Pb7S5Se2 (C2/m) by MS-PBEl -> theoretical E_gap 0.6 eV
W2MoCrN4 (P-62m) by DFT (PBEsol) -> theoretical E_gap 0.0 eV
In5GaAs3Sb3 (P3m1) by HSE06 hybrid DFT -> theoretical E_gap 0.0 eV
CuZnHgBSe4 (I-4), under uniaxial strain of -1% in the [100] direction by r2SCAN meta-GGA -> theoretical E_gap 0.6 eV
Pb4Cu4TeSSe4 (P-1), keeping the Ba4Cu4TeSSe4 lattice by DFT (PBEsol) -> theoretical E_gap 0.0 eV
Ir4Al5 (P-1), keeping the Ag4Al5 lattice by HSE12s+SOC -> theoretical E_gap 0.0 eV
CdHgS2 (Pmc21) by B3LYP -> theoretical E_gap 1.5 eV
PtV2S6 (C2/m) by HSE12s -> theoretical E_gap 0.0 eV
Ni2CoCuIn8 (P422) by HSE06 hybrid DFT -> theoretical E_gap 0.0 eV
magnesium orthotitanate (Mg2TiO4) (Imma), (010)-plane biaxial strain: -2.4% by DFT-LDA -> theoretical E_gap 3.4 eV
HfTaSeTe3 (Pm) by optB88-vdW -> theoretical E_gap 0.0 eV
Ni8As2P (C2/m), -0.8% biaxial strain in the (001) plane by HSE06 hybrid DFT -> theoretical E_gap 0.0 eV
LaLiCdAs2 (P3m1) by DFT (PBEsol) -> theoretical E_gap 0.8 eV
TiWAl10 (P312), (0001)-plane biaxial strain: +0.5% by rVV10 -> theoretical E_gap 0.0 eV
C2H8CdI2N4Se2 (P21/c) by PBEsol+D3(BJ) -> theoretical E_gap 2.9 eV
Sn2PtSe6 (C2/m), (001)-plane biaxial strain: +2% by HSE06 hybrid DFT -> theoretical E_gap 0.9 eV
NaLi3ZrSe2S2 (Cmm2) by r2SCAN meta-GGA -> theoretical E_gap 3.3 eV
Mg2CdZnSe4 (I-42m) by HSE06 hybrid DFT -> theoretical E_gap 2.7 eV
C4H4Cl2HgN2 (C2/c) by DD-PBE0 -> theoretical E_gap 4.6 eV
Ti5Pb3 (P63/mcm), under uniaxial strain of +1.2% in the [0001] direction by rSCAN -> theoretical E_gap 0.0 eV
TaSbRh6 (P4/mmm), uniaxially strained by -3.6% along [110], zero transverse strain by r2SCAN meta-GGA -> theoretical E_gap 0.0 eV
In2SnSe (Pmm2) by HSE06 hybrid DFT -> theoretical E_gap 0.0 eV
RaCaScPO6 (F-43m), keeping the RaCaScSbO6 lattice by RS-DDH -> theoretical E_gap 4.8 eV
MnFeZn4 (Immm), +2.25% shear strain between [100] and [001] by HSE06 hybrid DFT -> theoretical E_gap 0.0 eV